Simulation summary

With harmonic transition-state theory on rev-vdW-DF2, we obtain for the reaction RuCp2* → Ru(Cp)* + (Cp)* on Ru(10-15) precovered with 8.9 CO per nm² (in-plane cell area 1.69 nm²) (remark: this method missed its lab check on clean surfaces' barriers; the saddle has no imaginary mode on a rigid slab; any barrier to entering the layer is left out; may be too fast, as any rise to the separated fragments isn't counted) a log10 of the unblocked reaction probability per gas-surface encounter at 300 °C (no blocking by the layer) of -0.2.
With harmonic transition-state theory on r2SCAN+rVV10//rev-vdW-DF2, we obtain for the surface reaction CH3CH(CH3)OH(ads) → CH3CH(CH3)O(ads) + H(ads) on Ir(111) precovered with 1.9 ethylcyclopentadienyl groups per nm² (in-plane cell area 1.61 nm²) (remark: the same calculation in rev-vdW-DF2 missed its lab check on clean surfaces' barriers; any barrier to entering the layer is left out; may be too fast, as any rise to the separated fragments isn't counted) a log10 of the unblocked reaction probability per gas-surface encounter at 300 °C (no blocking by the layer) of -0.6.
Calculations on HI(ads) → H(ads) + I(ads) over Mo(110) at 2.9 nm⁻² (CH3)3CN precoverage (in-plane cell area 1.75 nm²) with harmonic transition-state theory on optB88-vdW//rev-vdW-DF2 (remark: the same calculation in rev-vdW-DF2 missed its lab check on clean surfaces' barriers; any barrier to entering the layer is left out; the saddle is mainly another motion than the bond's breaking) yield a log10 of the unblocked reaction probability per gas-surface encounter at 300 °C (no blocking by the layer) of 0.0.
Calculations on the H abstraction step Rh(N,N′-dimethylacetamidinate)(CO)2* → Rh(CH3NC(CH3)NCH2)(CO)2* + H* on rhodium(111) at an Si precoverage of 10.2 nm⁻² (1.57 nm² cell, Me-amd: N,N'-dimethylacetamidinate) with harmonic transition-state theory on r2SCAN+rVV10//rev-vdW-DF2 (remark: the same calculation in rev-vdW-DF2 missed its lab check on clean surfaces' barriers; the slab's lower magnetic state isn't used; may be too fast, as any rise to the separated fragments isn't counted) yield a log10 of the reactive sticking probability at 300 °C of 0.0.